DFT results

- amorphous InGaZnO4 of low density (4.75 g/cm³), In atom (bonded to 5 O; 3.33 Å from the defect) at interstitial H (charge -1; as H on metal; nearest metals In at 1.7 Å, In at 3.0 Å, Ga at 3.2 Å, In at 3.3 Å and Zn at 3.6 Å): r2SCAN meta-GGA (remark: such values missed their lab check, which had only other elements; a learned potential made the glass; usually not the lowest form at this charge) indium-115 quadrupolar coupling C_Q 226 MHz, quadrupolar asymmetry 0.75